Hg-Sn-Bi compound HgSn2Bi2 [P4/mbm] by r²SCAN+rVV10 => width of the hyperbolic region 0.00 eV, mean interband ε″ (800–2500 nm) 52
La-Mg-Ni-Cu compound La2Mg4NiCu [Amm2] by r2SCAN => width of the hyperbolic region 0.00 eV, mean interband ε″ (800–2500 nm) 38